First-principles data

## amorphous SiO2 with 4.1 OH per nm², reaction O-[C3H9Si]* + MoO2Cl2 → O-MoO2Cl* + [C3H9Si]Cl at a full inhibitor layer of (diethylamino)trimethylsilane (bound by SiMe3(NEt2) + H* → SiC3H9* + C4H11N; 2.8 per nm²), less one molecule per cell,, 1.45 nm² cell, gas at 10 Pa
transition-state theory on rev-vdW-DF2//r²SCAN+rVV10 results
remark: not checked against measurements; one patch of a glass that a learned potential made; the slab has a lower form; with estimated vibrations
log10[k(400 °C)/s⁻¹] for the adsorbed precursor state reacting: 1.2

## amorphous Si3N4 with 4.3 NH2 and 4.3 NH per 100 Å² of surface, reaction [C2H3O2]* + Ru(acac)3 → acac* + [C2H3O2]Ru(acac)2 (Ru(acac)3 = tris(acetylacetonato)ruthenium) at a full inhibitor layer of acetic acid (bound by AcOH + NH2* → C2H3O2* + NH3; 4.3 per nm²), less one molecule per cell,, supercell area 1.16 nm², p_gas = 10 Pa
transition-state theory on rev-vdW-DF2//r²SCAN+rVV10 results
remark: not checked against measurements; its edge-sharing tetrahedra may be unusually reactive; one patch of a glass that a learned potential made; the slab has a lower form; with estimated vibrations
log10[k(250 °C)/s⁻¹] for the adsorbed precursor state reacting: -22.6